Simulation summary

- low quartz (SiO₂): r2SCAN (remark: signs depend on the cell's orientation) piezoelectric charge coefficient d11 2.4 pC/N, piezoelectric charge coefficient d14 -0.7 pC/N; vs measured: piezoelectric coefficient d14 = 0.73 pC/N (α-quartz, single crystal)
- NbN (space group I4₁md, no. 109): r2SCAN (remark: signs depend on the cell's orientation) piezoelectric charge coefficient d15 -0.3 pC/N, piezoelectric charge coefficient d31 1.3 pC/N, piezoelectric charge coefficient d33 -3.2 pC/N
- CaLaFeTiO6 (space group Pc): r2SCAN+U and HSE06 (remark: signs depend on the cell's orientation) piezoelectric charge coefficient d11 3.0 pC/N, piezoelectric charge coefficient d12 -2.9 pC/N, piezoelectric charge coefficient d13 -0.7 pC/N, piezoelectric charge coefficient d15 -0.9 pC/N, piezoelectric charge coefficient d24 0.4 pC/N, piezoelectric charge coefficient d26 0.4 pC/N
- Sr₂ZnBiSb (space group Cmc2₁, no. 36): r2SCAN+rVV10 and r2SCAN (remark: signs depend on the cell's orientation) piezoelectric charge coefficient d15 -2.5 pC/N, piezoelectric charge coefficient d24 -13.3 pC/N, piezoelectric charge coefficient d31 -11.5 pC/N, piezoelectric charge coefficient d32 -27.0 pC/N, piezoelectric charge coefficient d33 58.2 pC/N
- Ca2MnVO7 (space group Cm): r2SCAN+U and HSE06 (remark: signs depend on the cell's orientation) piezoelectric charge coefficient d31 -1.1 pC/N, piezoelectric charge coefficient d32 1.2 pC/N, piezoelectric charge coefficient d33 0.2 pC/N, piezoelectric charge coefficient d35 -1.5 pC/N
- AgZn₂InS₄ (space group I-42m, no. 121): r2SCAN (remark: signs depend on the cell's orientation) piezoelectric charge coefficient d14 -6.4 pC/N, piezoelectric charge coefficient d36 -5.0 pC/N
- La₃AlO₆ (space group Cmc2₁, no. 36): r2SCAN (remark: signs depend on the cell's orientation) piezoelectric charge coefficient d15 4.1 pC/N, piezoelectric charge coefficient d24 0.7 pC/N, piezoelectric charge coefficient d31 -0.9 pC/N, piezoelectric charge coefficient d32 -2.9 pC/N, piezoelectric charge coefficient d33 1.0 pC/N
- CaBiO₃ (space group R3, no. 146): r2SCAN (remark: signs depend on the cell's orientation) piezoelectric charge coefficient d11 -3.7 pC/N, piezoelectric charge coefficient d14 5.2 pC/N, piezoelectric charge coefficient d15 1.5 pC/N, piezoelectric charge coefficient d22 5.8 pC/N, piezoelectric charge coefficient d31 0.9 pC/N, piezoelectric charge coefficient d33 4.0 pC/N
- Cd4TeSe3 (space group P-43m): r2SCAN+rVV10 and r2SCAN (remark: signs depend on the cell's orientation) piezoelectric charge coefficient d14 -8.6 pC/N
- CaTeO3 (space group P21): r2SCAN (remark: signs depend on the cell's orientation) piezoelectric charge coefficient d14 -0.8 pC/N, piezoelectric charge coefficient d16 -9.7 pC/N, piezoelectric charge coefficient d21 -3.5 pC/N, piezoelectric charge coefficient d22 1.7 pC/N, piezoelectric charge coefficient d23 1.6 pC/N, piezoelectric charge coefficient d25 2.1 pC/N
- CsCdPO₄ (space group P2₁, no. 4): r2SCAN (remark: signs depend on the cell's orientation) piezoelectric charge coefficient d34 7.3 pC/N, piezoelectric charge coefficient d36 3.3 pC/N
- Gd₁₁Y₅O₂₄ (space group C2, no. 5): r2SCAN and HSE06 (remark: signs depend on the cell's orientation) piezoelectric charge coefficient d14 0.0 pC/N, piezoelectric charge coefficient d16 0.1 pC/N, piezoelectric charge coefficient d21 0.0 pC/N, piezoelectric charge coefficient d22 0.1 pC/N, piezoelectric charge coefficient d23 0.0 pC/N, piezoelectric charge coefficient d25 0.0 pC/N
- Li₂In₂SiS₆ (space group Cc, no. 9): r2SCAN (remark: signs depend on the cell's orientation) piezoelectric charge coefficient d31 0.6 pC/N, piezoelectric charge coefficient d32 3.1 pC/N, piezoelectric charge coefficient d33 -4.5 pC/N, piezoelectric charge coefficient d35 -3.4 pC/N
- MgHg₂S₃ (space group Imm2, no. 44): r2SCAN+rVV10 and r2SCAN (remark: signs depend on the cell's orientation) piezoelectric charge coefficient d15 -25.6 pC/N, piezoelectric charge coefficient d24 24.0 pC/N, piezoelectric charge coefficient d31 -14.1 pC/N, piezoelectric charge coefficient d32 9.7 pC/N, piezoelectric charge coefficient d33 4.7 pC/N
- SiSe₂ (space group I-42d, no. 122): r2SCAN+rVV10 and r2SCAN (remark: signs depend on the cell's orientation) piezoelectric charge coefficient d14 -0.3 pC/N, piezoelectric charge coefficient d36 8.0 pC/N
- Ga₂SbP (space group I-42d, no. 122): r2SCAN (remark: signs depend on the cell's orientation) piezoelectric charge coefficient d14 4.0 pC/N, piezoelectric charge coefficient d36 4.2 pC/N
- Cu2GaAlTe4 (space group I-4): r2SCAN+rVV10 and r2SCAN (remark: signs depend on the cell's orientation) piezoelectric charge coefficient d14 -1.7 pC/N, piezoelectric charge coefficient d15 0.6 pC/N, piezoelectric charge coefficient d31 0.2 pC/N, piezoelectric charge coefficient d36 -1.3 pC/N
- YScO₃ (space group P6₃cm, no. 185): r2SCAN (remark: signs depend on the cell's orientation) piezoelectric charge coefficient d15 0.2 pC/N, piezoelectric charge coefficient d31 0.2 pC/N, piezoelectric charge coefficient d33 -1.5 pC/N
- Sr₃TiMo₂O₉ (space group C2, no. 5): r2SCAN+U and PBEsol+U (remark: signs depend on the cell's orientation) piezoelectric charge coefficient d34 2.2 pC/N, piezoelectric charge coefficient d36 -1.3 pC/N
- Sr₃O₂(PO₄) (space group Cmc2₁, no. 36): r2SCAN and HSE06 (remark: signs depend on the cell's orientation) piezoelectric charge coefficient d15 2.2 pC/N, piezoelectric charge coefficient d24 -5.8 pC/N, piezoelectric charge coefficient d31 0.8 pC/N, piezoelectric charge coefficient d32 -4.0 pC/N, piezoelectric charge coefficient d33 -3.3 pC/N
- Mn2TiSnO6 (space group R3): r2SCAN+U and HSE06 (remark: signs depend on the cell's orientation) piezoelectric charge coefficient d11 1.3 pC/N, piezoelectric charge coefficient d14 0.0 pC/N, piezoelectric charge coefficient d15 7.2 pC/N, piezoelectric charge coefficient d22 2.5 pC/N, piezoelectric charge coefficient d31 -1.1 pC/N, piezoelectric charge coefficient d33 7.2 pC/N
- MgZnSe₂ (space group Pmc2₁, no. 26): r2SCAN+rVV10 and r2SCAN (remark: signs depend on the cell's orientation) piezoelectric charge coefficient d15 -8.2 pC/N, piezoelectric charge coefficient d24 -6.5 pC/N, piezoelectric charge coefficient d31 -2.1 pC/N, piezoelectric charge coefficient d32 -2.8 pC/N, piezoelectric charge coefficient d33 4.5 pC/N
- Li2ZnGeS4 (space group Pc): r2SCAN (remark: signs depend on the cell's orientation) piezoelectric charge coefficient d31 -0.4 pC/N, piezoelectric charge coefficient d32 0.5 pC/N, piezoelectric charge coefficient d33 -0.1 pC/N, piezoelectric charge coefficient d35 4.0 pC/N
- Ba2Sr2BiSbO (space group I4mm): r2SCAN+rVV10 and r2SCAN (remark: signs depend on the cell's orientation) piezoelectric charge coefficient d15 1.1 pC/N, piezoelectric charge coefficient d31 -3.7 pC/N, piezoelectric charge coefficient d33 17.6 pC/N
- Sr4Zr4O11 (space group P1): r2SCAN (remark: signs depend on the cell's orientation) piezoelectric charge coefficient d11 0.4 pC/N, piezoelectric charge coefficient d12 1.0 pC/N, piezoelectric charge coefficient d13 -0.5 pC/N, piezoelectric charge coefficient d14 0.4 pC/N, piezoelectric charge coefficient d15 -3.7 pC/N, piezoelectric charge coefficient d16 3.8 pC/N
- In2AlAsSe3 (space group Cm): r2SCAN+rVV10 and r2SCAN (remark: signs depend on the cell's orientation) piezoelectric charge coefficient d11 -4.1 pC/N, piezoelectric charge coefficient d12 -0.8 pC/N, piezoelectric charge coefficient d13 1.4 pC/N, piezoelectric charge coefficient d15 -8.9 pC/N, piezoelectric charge coefficient d24 3.4 pC/N, piezoelectric charge coefficient d26 -13.0 pC/N
- NbSeO₅ (space group P1, no. 1): r2SCAN+rVV10 and r2SCAN (remark: signs depend on the cell's orientation) piezoelectric charge coefficient d31 2.6 pC/N, piezoelectric charge coefficient d32 -8.8 pC/N, piezoelectric charge coefficient d33 7.2 pC/N, piezoelectric charge coefficient d34 7.1 pC/N, piezoelectric charge coefficient d35 14.0 pC/N, piezoelectric charge coefficient d36 26.2 pC/N
- Ba₂Ti₆O₁₁N₂ (space group Cm, no. 8): r2SCAN (remark: signs depend on the cell's orientation) piezoelectric charge coefficient d11 0.8 pC/N, piezoelectric charge coefficient d12 0.3 pC/N, piezoelectric charge coefficient d13 -1.2 pC/N, piezoelectric charge coefficient d15 3.6 pC/N, piezoelectric charge coefficient d24 7.2 pC/N, piezoelectric charge coefficient d26 -0.3 pC/N
- Sr₂MnTiO₅ (space group Ima2, no. 46): r2SCAN+U and HSE06 (remark: signs depend on the cell's orientation) piezoelectric charge coefficient d15 -6.5 pC/N, piezoelectric charge coefficient d24 12.6 pC/N, piezoelectric charge coefficient d31 -20.6 pC/N, piezoelectric charge coefficient d32 13.2 pC/N, piezoelectric charge coefficient d33 15.3 pC/N
- CdInPSe (space group R3m, no. 160): r2SCAN+rVV10 and r2SCAN (remark: signs depend on the cell's orientation) piezoelectric charge coefficient d15 -2.1 pC/N, piezoelectric charge coefficient d22 -1.5 pC/N, piezoelectric charge coefficient d31 -1.3 pC/N, piezoelectric charge coefficient d33 2.5 pC/N
- NiMnO2(OH) (space group Cmc21): r2SCAN+U and HSE06 (remark: signs depend on the cell's orientation) piezoelectric charge coefficient d15 0.7 pC/N, piezoelectric charge coefficient d24 1.0 pC/N, piezoelectric charge coefficient d31 0.5 pC/N, piezoelectric charge coefficient d32 1.8 pC/N, piezoelectric charge coefficient d33 -3.3 pC/N
- CsCa(NO₂)₃ (space group R3, no. 146): r2SCAN (remark: signs depend on the cell's orientation) piezoelectric charge coefficient d11 -2.0 pC/N, piezoelectric charge coefficient d14 0.0 pC/N, piezoelectric charge coefficient d15 -2.2 pC/N, piezoelectric charge coefficient d22 0.8 pC/N, piezoelectric charge coefficient d31 -0.7 pC/N, piezoelectric charge coefficient d33 1.0 pC/N